Computed values

Q: What does HSE06 give for cubic GaAl$_{3}$P$_{4}$ (P$\bar{4}$3m, no. 215)?
A: The clamped-ion dielectric permittivity ε(∞) is 7.64, the index of refraction (n) is 2.76, the birefringence is 0.000, the below-gap reflectance is 0.220 and the clamped-ion polarisability is 27.0 Å³ per formula unit.

Task: estimate the HSE06 result for Sr3Al3N5 (P-1).
Answer: clamped-ion dielectric permittivity ε(∞) 4.67, index of refraction (n) 2.16, birefringence 0.050, below-gap reflectance 0.135 and clamped-ion polarisability 21.2 Å³ per formula unit

Q: What does r2SCAN and r2SCAN+rVV10 give for monoclinic SiSb (C2/m, no. 12)?
A: The clamped-ion dielectric permittivity ε(∞) is 12.5, the vibrational part of the static dielectric constant is 0.28, the index of refraction (n) is 3.54, the birefringence is 0.323, the below-gap reflectance is 0.313 and the clamped-ion polarisability is 10.6 Å³ per formula unit.

Q: What does HSE06 give for spinel magnesium indium sulfide?
A: The clamped-ion dielectric permittivity ε(∞) is 5.49, the index of refraction (n) is 2.34, the birefringence is 0.000, the below-gap reflectance is 0.161 and the clamped-ion polarisability is 22.5 Å³ per formula unit.

Task: estimate the HSE06 result for monoclinic SnV$_{4}$O$_{12}$ (C2, no. 5).
Answer: clamped-ion dielectric permittivity ε(∞) 3.56, index of refraction (n) 1.89, birefringence 0.184, below-gap reflectance 0.094 and clamped-ion polarisability 27.5 Å³ per formula unit

Task: estimate the r2SCAN result for monoclinic YGeF$_{7}$ (P2$_{1}$/c, no. 14).
Answer: clamped-ion dielectric permittivity ε(∞) 2.19, vibrational part of the static dielectric constant 4.35, index of refraction (n) 1.48, birefringence 0.009, below-gap reflectance 0.038 and clamped-ion polarisability 7.96 Å³ per formula unit

Experiment gives BaTiO3 (Pm-3m) a refractive index of 2.43 (cubic perovskite, visible light, above 120 C). Experiment gives BaTiO3 (P4mm) an electronic permittivity of 5.76 (square of refractive index) and a size of the birefringence of 0.064 (single crystal, at 600 nm).
Q: What does r2SCAN give for cubic barium titanium oxide (Pm$\bar{3}$m, no. 221) (remark: has imaginary modes)?
A: The clamped-ion dielectric permittivity ε(∞) is 6.04, the index of refraction (n) is 2.46, the birefringence is 0.000, the below-gap reflectance is 0.178, the clamped-ion polarisability is 9.54 Å³ per formula unit and the maximum polar-mode LO frequency ω$_{LO}$ is 661 cm^-1.

Q: What does HSE06 give for Ba2CaSnTe4 (P2/m)?
A: The clamped-ion dielectric permittivity ε(∞) is 7.46, the index of refraction (n) is 2.73, the birefringence is 0.134, the below-gap reflectance is 0.215 and the clamped-ion polarisability is 48.8 Å³ per formula unit.